[DFT-r2SCAN] Ni2Pd3Be3 (space group P4/mmm, #123): volume per atom = 11 Å3/atom
[DFT-HSE06] Li2CdSiSe4 (space group Pna21, #33): calculated direct band gap = 3.26 eV, bandgap calculated with spin–orbit coupling (SOC) = 3.23 eV
[r2SCAN+rVV10] Cs2ZnTe2 (space group Pccm, #49): volume per atom = 42 Å3/atom
[DFT-PBEsol] CaLaAsTe (space group P4/mmm, #123): shear modulus G = 33 GPa, elastic modulus = 83 GPa